Cs1 Ge1 I6 La1 (space group P312) was studied in r2SCAN+rVV10, where its field gradient Vzz (I) equals 19.9 ×10²¹ V/m², its field gradient's asymmetry (I) equals 0.69, its quadrupole coupling size (I) equals 331 MHz and its highest NQR line (I) equals 92.1 MHz.
Ba3 Li2 O6 U1 (space group C2/m) was studied in r2SCAN+U, where its field gradient Vzz (Li) equals 0.35 ×10²¹ V/m², its field gradient's asymmetry (Li) equals 0.04, its quadrupole coupling size (Li) equals 0.340 MHz and its highest NQR line (Li) equals 0.170 MHz.
Within r2SCAN+U, O12 P4 W1 (space group C2/c) is found to have a field gradient Vzz (W) of -17.4 ×10²¹ V/m² and a field gradient's asymmetry (W) of 0.24.
Within r2SCAN meta-GGA, Ca8 P5 Se1 (space group I-4) is found to have a field gradient Vzz (Se) of 4.02 ×10²¹ V/m² and a field gradient's asymmetry (Se) of 0.00.
YAg6O8Cl (space group Fm-3m) was studied in r2SCAN meta-GGA, where its field gradient Vzz (Ag) equals 4.08 ×10²¹ V/m², its field gradient's asymmetry (Ag) equals 0.87, its field gradient Vzz (Y) equals 0.00 ×10²¹ V/m², its field gradient Vzz (Cl) equals 0.00 ×10²¹ V/m², its field gradient Vzz (O) equals -12.0 ×10²¹ V/m² and its field gradient's asymmetry (O) equals 0.00.
Within r2SCAN meta-GGA, YCu2Sn (space group P63/mmc) is found to have a field gradient Vzz (Y) of 1.19 ×10²¹ V/m², a field gradient's asymmetry (Y) of 0.00, a field gradient Vzz (Cu) of -1.75 ×10²¹ V/m², a field gradient's asymmetry (Cu) of 0.00, a quadrupole coupling size (Cu) of 9.32 MHz and a highest NQR line (Cu) of 4.66 MHz.
Within r2SCAN+rVV10, Ge1 I2 Lu2 (space group R-3m) is found to have a field gradient Vzz (Lu) of 1.33 ×10²¹ V/m², a field gradient's asymmetry (Lu) of 0.00, a quadrupole coupling size (Lu) of 112 MHz, a highest NQR line (Lu) of 24.1 MHz, a field gradient Vzz (Ge) of 0.183 ×10²¹ V/m² and a field gradient's asymmetry (Ge) of 0.00.
Sr2ZnO2BrCl (space group I4mm) was studied in r2SCAN meta-GGA, where its field gradient Vzz (Zn) equals 14.5 ×10²¹ V/m², its field gradient's asymmetry (Zn) equals 0.00, its quadrupole coupling size (Zn) equals 42.9 MHz, its highest NQR line (Zn) equals 12.9 MHz, its field gradient Vzz (O) equals 5.81 ×10²¹ V/m² and its field gradient's asymmetry (O) equals 0.49.
Within r2SCAN meta-GGA, Ag1 Cu1 Y3 (space group Cmcm) is found to have a field gradient Vzz (Cu) of -0.35 ×10²¹ V/m², a field gradient's asymmetry (Cu) of 0.16, a quadrupole coupling size (Cu) of 1.86 MHz, a highest NQR line (Cu) of 0.933 MHz, a field gradient Vzz (Ag) of -0.37 ×10²¹ V/m² and a field gradient's asymmetry (Ag) of 0.15.
Ge1 La4 O1 Zn1 (space group Cmcm) was studied in r2SCAN meta-GGA, where its field gradient Vzz (Zn) equals 2.21 ×10²¹ V/m², its field gradient's asymmetry (Zn) equals 0.01, its quadrupole coupling size (Zn) equals 6.52 MHz, its highest NQR line (Zn) equals 1.95 MHz, its field gradient Vzz (Ge) equals -6.98 ×10²¹ V/m² and its field gradient's asymmetry (Ge) equals 0.04.
Within r2SCAN+rVV10, C20H12FeN8Pd (space group P-1) is found to have a field gradient Vzz (Fe) of -2.30 ×10²¹ V/m² and a field gradient's asymmetry (Fe) of 0.18.
O4 Ru1 Sr1 (space group I41/a) was studied in r2SCAN meta-GGA, where its field gradient Vzz (Sr) equals -2.13 ×10²¹ V/m², its field gradient's asymmetry (Sr) equals 0.00, its quadrupole coupling size (Sr) equals 15.7 MHz, its highest NQR line (Sr) equals 2.61 MHz, its field gradient Vzz (Ru) equals 4.96 ×10²¹ V/m² and its field gradient's asymmetry (Ru) equals 0.00.